When a (210)-oriented NaBa4Ga2B8O18Br3 surface in P4_2nm is calculated with DFT (r2SCAN) (remark: perhaps lowered by a distortion), the surface formation energy is 0.9 J/m^2. We ran r2SCAN+rVV10 on a (151)-oriented ScIn2 surface in Cmmm and found that its surface formation energy is 1.2 J/m^2. When the (001) surface of Ag2HgSiS4 in I-42m is calculated with DFT (r2SCAN) (remark: may be polar), the surface formation energy is 1.1 J/m^2. We ran DFT (r2SCAN) on a (112)-oriented YPt5Si surface in P4/mmm and found that its surface formation energy is 1.7 J/m^2.